With PBE0-D3(BJ)//ωB97X-D3(BJ), we obtain for the gas-phase dissociative ionization e⁻ + NiI(NH2) → NiI⁺ + NH2 + 2 e⁻ (remark: not checked against measurements; a ground state's spin is unsure) a thermochemical threshold at 0 K of 11.34 eV.
With DFT (r2SCAN), we obtain for the V$_{\mathrm{Zn}}$-W$_{\mathrm{In}}$ complex in monoclinic Ga1 In1 O4 Zn1 (P2/m, No. 10) (with its cations ordered, in its lowest form at each charge) (remark: the supercell may bias an open shell's anisotropy; not checked against measurements) a P$_{min}$ (q = 0), lowest principal value of the elastic dipole tensor P$_{ij}$ (P > 0 for expansion) of -6.6 eV, a P$_{2}$ (q = 0), elastic dipole tensor eigenvalue with P$_{1}$ ≤ P$_{2}$ ≤ P$_{3}$ (positive for expansion) of -5.7 eV and a largest eigenvalue of the defect force-dipole tensor at charge 0 (positive when the defect expands the lattice) of -0.6 eV.
Calculations on substitutional Ge on the Ga site at the (111) intrinsic stacking fault in cubic Ga1 P1 (F$\bar{4}$3m, No. 216) (charge +1, relative to its site in the bulk on the polar fault's lower-energy side) with r²SCAN (VASP) (remark: not checked against measurements; uncertain by about 0.005 eV from the potential step across the fault) yield an E$_{site}$ at d = 0.4 Å from the fault center (cation-face side, hexagonal layer) of 0.001 eV, a relative defect energy ΔE at a hexagonal (h) site 2.8 Å from the fault mid-plane towards the anion-polar face of 0.007 eV, a relative energy of the site with local cubic stacking 3.6 Å from the fault midplane on the cation-face side of -0.004 eV, an E$_{site}$ (cubic stacking, 5.9 Å from the fault midplane toward the anion face) of 0.002 eV and a relative energy of the site with local cubic stacking 9.9 Å from the fault midplane on the cation-face side of 0.003 eV.
With RPBE on rescaled PBEsol geometries, we obtain for a free-standing 2.26 nm thick (111) film of Pt (Fm-3m) (10 atomic layers, 300 K, current along [10-1]) (remark: not checked against measurements) a ballistic conductance divided by width (G$_{b}$/W) of 52.7 G₀/nm, a ballistic Landauer conductance per cross-sectional area G/A of 1.77 ×10¹⁵ S/m², a ballistic conductance per unit area relative to bulk of 0.882 and a ratio of electrical conductivity to that of the bulk for a common constant relaxation time of 0.704.
With transition-state theory on rev-vdW-DF2 on r²SCAN+rVV10 geometries, we obtain for one Kr atom in organosilicate glass (SiCOH) with 25% of the bridging O atoms replaced by CH$_{2}$ (Si$_{32}$C$_{16}$O$_{48}$H$_{32}$ supercell) (remark: not checked against measurements; the glass is a bond-switching model; uncertain by an order of magnitude or more; a real film may be far more permeable) a log10 P (P in mol m⁻¹ s⁻¹ Pa⁻¹, dilute gas, 200 °C, median of 5 cells) of -25.5 and a log10 P (P in mol m⁻¹ s⁻¹ Pa⁻¹, dilute gas, 400 °C, median of 5 cells) of -22.0.
With hybrid DFT (HSE06), we obtain for the O$_{\mathrm{i}}$-N$_{\mathrm{C}}$ complex in 4H-SiC (in its lowest form at each charge) (remark: not checked against measurements) a ΔE$_{f}$ (q = -1, E$_{F}$ = E$_{VBM}$) at a hydrostatic volume change ΔV/V$_{0}$ = -1.5% of 156 meV, a ΔE$_{f}$ (q = -1, E$_{F}$ = E$_{VBM}$) at a hydrostatic volume change ΔV/V$_{0}$ = +1.5% of -152 meV, a change in defect formation energy at -2% biaxial strain in the (001) plane for charge state -1, with the Fermi level at the VBM of 293 meV, a change in defect formation energy at +2% biaxial strain in the (001) plane for charge state -1, with the Fermi level at the VBM of -513 meV, a strain-induced shift in formation energy for the lowest-energy defect orientation, uniaxial stress along [100], -1% strain, q = -1, E$_{F}$ = E$_{VBM}$ of 4 meV and a strain-induced shift in formation energy for the lowest-energy defect orientation, uniaxial stress along [100], +1% strain, q = -1, E$_{F}$ = E$_{VBM}$ of -120 meV.
Calculations on gaseous MoMeCl5 (name: pentachloro(methyl)molybdenum) with binary-encounter-Bethe (BEB) theory on Hartree-Fock orbitals with an ωB97M-V threshold (remark: not checked against measurements; Hartree-Fock's electronic state may differ from DFT's) yield a Maxwellian electron-impact ionization rate coefficient at T$_{e}$ = 2 eV of 3.4e-16 m³/s, a Maxwellian electron-impact ionization rate coefficient at T$_{e}$ = 3 eV of 3.4e-15 m³/s, a Maxwellian electron-impact ionization rate coefficient at T$_{e}$ = 5 eV of 2.5e-14 m³/s and a Maxwellian electron-impact ionization rate coefficient at T$_{e}$ = 10 eV of 1.4e-13 m³/s.
Calculations on cubic Fe (Im$\bar{3}$m, No. 229) (in shear on (001) along [100], other stresses relaxed) with DFT (r2SCAN) (remark: the same calculation in PBEsol missed its lab check; functionals differ widely for this metal) yield an ideal shear strength (first maximum of the true stress) of 10.8 GPa.
With HSE06 ΔSCF on r²SCAN+rVV10 geometries, we obtain for a C atom (in C5H9N2, which has no bond to the surface; bonded to H and 2 N) of reacted 1,3-dimethylimidazol-2-ylidene (turned into C5H9N2 (with H from the slab, with no bond to the surface)) on H/Si$_{0.5}$Ge$_{0.5}$(100)-(2×1) with two H per dimer, one on each atom (coverage 0.82 per nm²) (remark: not checked against measurements; one random arrangement of the alloy; other products may be lower; a charge-transfer final state, so the main line may lie higher) a core-level C 1s binding-energy shift (relative to C bonded to 2 N in gaseous IMe) of 1.01 eV.
With r²SCAN+rVV10//rev-vdW-DF2, we obtain for the reaction Rh(acac)(cod)* → Rh(cod)* + acac* on Rh(111) (acac: acetylacetonate, cod: 1,5-cyclooctadiene) (remark: the same calculation in rev-vdW-DF2 missed its lab check; the slab's lower magnetic state isn't used) an activation energy from the adsorbed reactant of 0.48 eV and a transition-state energy relative to the gas-phase reactant of -2.90 eV.
With transition-state theory on optB88-vdW//r²SCAN+rVV10, we obtain for (1,3-cyclohexadiene)(p-cymene)ruthenium adsorbed on a full inhibitor layer of acetic acid (bound by AcOH → C2H3O2* + ½ H2; 7.6 per nm²), less one molecule per cell, on clean Ru(0001) surface (1.57 nm² cell) (remark: not checked against measurements; with estimated vibrations) a 150 °C rate constant for desorption as the intact molecule, as log10(k/s⁻¹) of 11.5 and a 250 °C rate constant for desorption as the intact molecule, as log10(k/s⁻¹) of 13.0.
With RPBE on r²SCAN geometries, we obtain for an Al$_{\mathrm{i}}$ center in trigonal N1 Nb2 (P$\bar{3}$1m, No. 162) (remark: not checked against measurements; it pushes an atom of N off its site) a solution energy of Al relative to bulk Al of 4.93 eV.
With HSE06 on r²SCAN geometries, we obtain for an O atom (bonded to 3 Ga; 3.30 Å from the defect) at an O vacancy (charge 0; the missing O was bonded to 2 Ga; nearest metals Ga at 1.3 Å, Ga at 1.6 Å, Ga at 3.0 Å, Ga at 3.5 Å and Ga at 3.7 Å) in amorphous Ga$_{2}$O$_{3}$ (a-Ga$_{2}$O$_{3}$) (remark: such values missed their lab check; a learned potential made the glass; includes a lasting rearrangement of the glass) an oxygen-17 quadrupolar coupling C_Q of 3.84 MHz.
Calculations on an N vacancy close to the Si$_{3}$N$_{4}$/Al$_{0.25}$Ga$_{0.75}$N interface for the two polar orientations of Al$_{0.25}$Ga$_{0.75}$N (1.8 Å into the amorphous Si3N4 from interface 2, the N face, (000-1), of Al0.25Ga0.75N against Si3N4, at a site bonded to 3 Si) with hybrid DFT (HSE06) (remark: one site in one model; this method missed its lab check) yield a Fermi level position above the Al$_{0.25}$Ga$_{0.75}$N VBM where the stable charge state changes between +3 and +2 of 1.24 eV, a trap depth below the Al$_{0.25}$Ga$_{0.75}$N conduction band edge, +3/+2 transition of 2.49 eV, an E(+3/+2) − E$_{V}$, with E$_{V}$ of amorphous Si$_{3}$N$_{4}$ of 0.67 eV, a separation between the amorphous Si$_{3}$N$_{4}$ conduction-band edge and the +3/+2 trap level, E$_{C}$ − E$_{t}$ of 3.77 eV, a Fermi level position above the Al$_{0.25}$Ga$_{0.75}$N VBM where the stable charge state changes between +2 and +1 of 1.92 eV and a trap depth below the Al$_{0.25}$Ga$_{0.75}$N conduction band edge, +2/+1 transition of 1.81 eV.
With RPBE on r²SCAN+rVV10 geometries, we obtain for the short-circuited MoN(0001)/Pca2_1-Hf$_{0.5}$Zr$_{0.5}$O$_{2}$(111)/MoN(0001) heterostructure with each electrode terminated by its N plane (6 cation planes thick, ordered alloy, NiAs-type MoN strained to fit the film, abrupt single-domain model, polarization counted from cubic fluorite) (remark: the same calculation in r2SCAN+rVV10 missed its lab check; the electrode is strained by up to 5.4%; an electrode reconstructed; includes any change in the interface's bonding) a switching-induced shift of the electron injection barrier (P away from minus toward the electrode) of 0.23 eV.
Calculations on the reaction [C4H9O3P]H* + MoOCl4 → [C4H9O3P]MoOCl3* + HCl at a full inhibitor layer of butylphosphonic acid (bound by BuPO3H2 + OH* → PC4H10O3* + H2O; 5.4 per nm²), less one molecule per cell, on amorphous Al$_{2}$O$_{3}$ film surface with an areal OH density of 7.2/nm² (1.11 nm² cell) with HSE06-D3(BJ)//r²SCAN+rVV10 (remark: not checked against measurements; a chelated product may be lower; one patch of a glass that a learned potential made; the reference layer relaxed to a lower form; the slab has a lower form) yield an energy change of reaction from isolated reactants to adsorbed products of -0.57 eV and an overall reaction energy, separated reactants to separated products of -0.38 eV.
Calculations on a polar o-phase (Pca21) HfO$_{2}$ (111) film with 5 layers of metal ions and vacuum on both sides (polar axis c, with 2 H2O taken up on each face per 45 Å² cell) with r²SCAN+rVV10 (remark: not checked against measurements; includes the effect of the field from its faces' net charge) yield a surface excess energy per unit area relative to the parent crystal and gaseous H$_{2}$O at 0 K, averaged over both sides of 0.638 J/m² and an excess energy over the bulk monoclinic (P21/c) polymorph and free H$_{2}$O molecules at 0 K of 223.5 meV per cation.
With DFT (PBEsol), we obtain for a single Cu adatom on the Cu(110) surface (remark: the same calculation in r2SCAN+rVV10 missed its lab check on metal adatoms) an adatom adsorption energy E$_{ads}$ (gas-phase atom as zero, negative if bound) of -3.695 eV.
With hybrid DFT (HSE06), we obtain for a substitutional nitrogen impurity (N_O) in an amorphous oxide of In and Ga in the atomic ratio 1:5 (at an O site originally bonded to Ga at 1.82 Å, Ga at 1.85 Å, In at 2.13 Å) (remark: a learned potential made the glass; not checked against measurements, and a related check on crystals missed; a single hole may be bound too weakly; one site in one model) an effective correlation energy U of 0.48 eV.
With ωB97M-V//PBE0-D3(BJ), we obtain for gaseous Cr(mmp)3 (mmp: 1-methoxy-2-methyl-2-propoxo) a spin multiplicity of the lowest-energy spin state of 4.
With rev-vdW-DF2, we obtain for the reaction Si2H6* → SiH3SiH2* + H* on Si-terminated tetragonal MoSi2(112) precovered with 4.0 N(CH3)2 per nm² (1.24 nm² cell) (remark: this method missed its lab check on clean surfaces' barriers; the barrier may be too high, as the path starts above the reactants' lowest state; the saddle is mainly another motion than the bond's breaking) an activation energy from the adsorbed reactant of 1.03 eV, an E$_{TS}$ − E(separately adsorbed products) of 1.45 eV and a transition-state energy relative to the gas-phase reactant of 0.69 eV.
Calculations on the step in which adsorbed CH₂CHC(O)CCHC and adsorbed O react to give adsorbed CHCHC(O)CCHC and adsorbed OH on Mo(110) with optB88-vdW//rev-vdW-DF2 (remark: the same calculation in rev-vdW-DF2 missed its lab check) yield a transition-state energy relative to the separately adsorbed reactants of 1.55 eV.
Calculations on substitutional Si on the W site at the 1/2⟨111⟩ edge dislocation in cubic W (Im$\bar{3}$m, No. 229) (Burgers vector 1/2⟨111⟩, line along ⟨112⟩, glide plane (110), one defect per 7.7 Å of line) with DFT (PBEsol) (remark: the same calculation in r2SCAN missed its lab check) yield an E$_{b}$ to the dislocation, positive if attractive of 1.40 eV.
With HSE06 on r²SCAN+rVV10 geometries, we obtain for layered hexagonal (held flat) AlN with Y on 50% of the cation sites (stress-free, one quasi-random Al24Y24N48 cell) (remark: not checked against measurements) a valence-band maximum relative to that of the wurtzite phase, aligned at the anions of 0.77 eV and a conduction-band offset relative to the wurtzite phase, aligned at the anions of -0.36 eV.